First-principles data

When the reaction N-H* + Ru(EtCp)2 → N-Ru(EtCp)* + EtCpH (Ru(EtCp)2 = bis(ethylcyclopentadienyl)ruthenium) on AlN(0001) with θ(NH2) = 0.75 and θ(NH3) = 0.25 per top-layer Al atom (1.00 nm² periodic slab model) is calculated with r2SCAN+rVV10 (remark: not checked against measurements; the polar slab has an unscreened field), the ΔE, separated reactants → separated products is 1.00 eV.
When a C atom (bonded to 3 H and C; one of 4 alike) of gaseous isopropoxodimethylaluminium dimer ([AlMe2(OiPr)]2) (isolated molecule) is calculated with r2SCAN ΔSCF on r2SCAN+rVV10 geometries (remark: its lab check passed, but lacked some of these elements), the carbon 1s ionisation energy referred to the vacuum level and calibrated against one measured line is 290.68 eV, the C 1s binding energy shift relative to C bonded to 4 H in gas-phase CH4 is -0.16 eV, the C 1s initial-state shift vs. C bound to 4 H in CH4(g) is 0.61 eV and the screening term in ΔE_B(C 1s) relative to C bound to 4 H in CH4(g) is -0.77 eV.
We ran LC-ωPBE-D3(BJ)/SMD//B3LYP-D4 on water-induced Hf–N bond breaking at an oxidized hafnium nitride surface under aqueous conditions (cluster model: Hf(OH)3-NHHf(OH)3) (hydrolysis in pure water, 3 additional explicit water molecules) (remark: this method missed its lab check; includes the metal's uptake of water; the metal may hold too few waters; forms with a further bridge, which can be much lower, were left out) and found that its free energy of the pre-reaction complex with respect to the isolated reactants at 25 °C is -151.4 kJ/mol, its ΔG(separated reactants → TS) at 25 °C for Hf–N rupture is -100.3 kJ/mol and its relative Gibbs energy of the post-reaction complex (25 °C, separated reactants as zero) is -203.1 kJ/mol.
When a vacancy of O next to a vacancy of Si in HfSiO4 (I41/amd) (charge -3, spin 1/2, about Cs symmetry, nucleus: Hf with 7 O at 2.12 to 2.27 Å, with the most spin) is calculated with PBEsol on HSE06 geometries, the integrated spin magnetization in the atom's Voronoi volume is 0.423 electrons.
We ran r²SCAN on wurtzite-type AlN with scandium substituted on 16.7% of the cation sites ((0001) film, equibiaxial strain -1%, one SQS realization (Al40Sc8N48), single polarization domain) (remark: not checked against measurements) and found that its d33,f along the film normal is 5.28 pm/V.
When the reaction TiCl4* → TiCl3* + Cl* on Si-terminated C54-TiSi2(111) is calculated with rev-vdW-DF2 (remark: this method missed its lab check), the energy barrier for the surface reaction from the adsorbed initial state is 0.25 eV and the apparent activation barrier, referenced to the gas-phase reactant is -0.52 eV.
When Mo(NtBu)2(NMe2)2 adsorbed on amorphous HfO2 with 6.7 OH per nm² (coverage 0.42 per nm², intact) is calculated with RPBE-D3//r2SCAN+rVV10 (remark: not checked against measurements; one small patch, and a learned potential made the glass; at best metastable, as a reacted form is lower in r2SCAN+rVV10), the adsorption energy E_ads (negative = exothermic) is -1.49 eV.
When tricarbonyl(cycloheptatriene)molybdenum adsorbed on a full inhibitor layer of 3-hexyne (bound by hexyne → C6H9* + ½ H2; 3.4 per nm²), less one molecule per cell, on clean (110) surface of tungsten (lateral cell area 1.48 nm², under 10 Pa of gas) is calculated with transition-state theory on r2SCAN+rVV10 (remark: not checked against measurements; it binds more strongly between the inhibitors; with estimated vibrations), the log10 θ_mol,eq (fractional, non-reactive) at 250 °C is -8.4.